First-principles data

According to HSE06 ΔSCF on r²SCAN geometries, an In atom (with a share of the trapped electrons; neighbours O at 2.14, 2.16, 2.24 and 2.30 Å; nearest metal In at 2.91 Å; 1.85 Å from the defect) at an O vacancy with one H 3.4 Å away (charge -1; as H on metal; the missing O was bonded to 2 In, 1 Ga and 1 Zn; the metals nearest to the vacant site are In at 1.9 Å, In at 1.9 Å, In at 2.5 Å, Zn at 2.5 Å and Ga at 3.3 Å) in amorphous In-Ga-Zn oxide (In:Ga:Zn = 3:1:1) (remark: not checked against measurements; a learned potential made the glass; metals trap two of the electrons, and in HSE06 such forms are almost never as stable as charge +1; without the cell's charged background, about 0.2 eV higher per unit of positive charge) has a ΔBE(In 3d) relative to the In mean in the defect-free film of -0.29 eV.

According to r²SCAN ΔSCF, an O atom (neighbours Ga at 1.91 Å (which has 3 O), Ga at 1.99 Å (5 O), Zn at 2.02 Å (4 O), In at 2.29 Å (5 O); 2.67 Å from the defect) at an O vacancy holding one H (charge -1; as H on metal; the missing O was bonded to 2 In, 1 Ga and 1 Zn; nearest metals In at 2.1 Å, Zn at 2.1 Å, Ga at 2.3 Å, In at 2.9 Å and Ga at 3.4 Å) in amorphous In-Ga-Zn oxide (In:Ga:Zn = 2:3:1) (remark: not checked against measurements; a learned potential made the glass; it may ionize in a larger cell; metals trap two of the electrons, and in HSE06 such forms are almost never as stable as charge +1; without the cell's charged background, about 0.2 eV higher per unit of positive charge) has a ΔBE(O 1s) relative to the O mean in the defect-free film of -0.24 eV.

According to HSE06-D3(BJ)//r²SCAN+rVV10 with a ωB97M-V cluster correction, the etch step (*O)3Si(OH) + HF(g) + H2O(g) → (*O)3SiF + H2O(g) + H2O(g) (HF replacing OH, with H2O as the proton's relay) on amorphous SiO2 with 1.4 free OH per nm² (at the Si that starts bonded to O at 1.62, O at 1.63, O at 1.65 and O at 1.66 Å, whose 1.62 Å bond breaks, 1.45 nm² cell) (remark: not checked against measurements; one patch of a glass that a learned potential made; one site of one small amorphous model; the surface is metastable, as it has a lower form) has a co-adsorption energy of the two reactant molecules (negative if bound) of -1.19 eV, a ΔE_rxn with reactants and products at infinite separation of -0.37 eV, a ΔE (separated reactants → adsorbed products) of -1.06 eV and a total desorption energy of the two gaseous products of 0.68 eV.

At the RPBE level, an O vacancy near the interface of SiO2 on Si0.75Ge0.25(110) at the in-plane lattice constant of Si (0.1 Å into the Si0.75Ge0.25 from interface 1, total charge 0, reaction: Si-Si + H2 → Si-H + H-Si) (remark: one path at one site in one model; not checked against measurements) shows an initial-state energy relative to the isolated neutral site and gas-phase H2 of 0.35 eV, an apparent activation energy relative to the separated neutral site and gas-phase H2 of 2.57 eV and a FS energy referenced to the separated reactants, neutral site and gas-phase H2 of 0.24 eV.

According to r2SCAN meta-GGA, diffusion of the pair of substitutional Si and a vacancy on Ta sites along the (10-13) twin boundary in WC-type TaN (remark: not checked against measurements) has an Em along [1-210] of 2.53 eV and an Em along [30-3-2] of 5.90 eV.

According to HSE06 on r²SCAN geometries, a Zn atom (bonded to 4 O; 3.62 Å from the defect) at an O vacancy (charge 0; the missing O was bonded to 1 In and 2 Zn; nearest metals Zn at 1.6 Å, Zn at 1.6 Å, In at 1.9 Å, Zn at 3.3 Å and Zn at 3.4 Å) in amorphous In-Zn-O with In:Zn = 1:2 (remark: such values missed their lab check; a learned potential made the glass) has a ⁶⁷Zn quadrupole coupling C_Q (eQV_zz/h) of 16.6 MHz.

At the HSE06 hybrid DFT level, Ge on La's site next to interstitial O in hexagonal La2O3 (P-3m1) (charge +2, spin 1/2, about C1 symmetry, nucleus: Ge with 4 O at 1.76 to 1.81 Å, part of the defect, 2.79 Å from the atom with the most spin) (remark: the isotropic part lacks core polarization) shows a ⁷³Ge principal hyperfine coupling constant of smallest magnitude of 1.49 MHz, a ⁷³Ge hyperfine principal value A2 (ordered by magnitude) of 1.56 MHz and a principal component of A(⁷³Ge) with the largest absolute value of 1.62 MHz.

According to r²SCAN+rVV10, the band of the antisymmetric Zn-O stretch of O bonded to Hf and two Zn (one mode per cell) at the reacting site before the step O-H* + O-HfCl3* → (O)2HfCl2* + HCl (earlier: HfCl4 binds at O-H and loses Cl as HCl) on a-InGaZnO4 (6.9 OH/nm²) (simulation cell of 1.2 nm²) (remark: one small patch, and a learned potential made the glass; less sure, as it couples to atoms that were held) has a share of the assigned vibration in the band of 79 %.

At the HISS level, a B dopant on a C site complexed with a Mg dopant on a Si site in 4H-silicon carbide (h site of Si, k site of C, net magnetization 2 μB in the +1 charge state and 1 μB in the 0 charge state, +1 charge state in a metastable structure) (remark: one charge is never the lowest (negative U); this method missed its lab check) shows a trap level Et − Ev (0/+) of 0.44 eV and a trap depth Ec − Et (0/+) of 3.24 eV.

According to HSE06 ΔSCF on r²SCAN+rVV10 geometries, a surface Hf atom (bonded to 5 O, and to F of the adsorbate; 0.9 Å below the adsorbate-free surface's top heavy atom) beside intact adsorbed CHF3 on clean monoclinic HfO2(001) slab (surface coverage 0.95 nm⁻²) (remark: its lab check passed, but had no case like this; the surface is metastable, as it has a lower form; its calibration, in a metal, may not carry over; a bond of the surface opens; less sure for a transition metal in a compound) has a Hf 4f7/2 core ionization energy (relative to the vacuum level of the surface with no adsorbate, calibrated using one experimental peak) of 22.01 eV.

At the optB88-vdW//rev-vdW-DF2 level, Si2H6 on O-precovered Ru(10-15) (8.9 O/nm²) (A = 1.35 nm²) (remark: the same calculation in rev-vdW-DF2 missed its lab check on clean surfaces; it may split as it lands; the search may have missed a lower arrangement of the layer) shows an energy of adsorption (negative = exothermic) of -1.10 eV.

According to RPBE, Nb at the Σ3 (111)[1-10] symmetric tilt grain boundary in fcc Cu (one solute atom per 0.66 nm²) (remark: only its sign in r2SCAN was checked against measurements) has a Rice-Wang ΔW_sep per solute, most favorable free-surface site on either side of the fracture (< 0 embrittling) of -0.02 eV.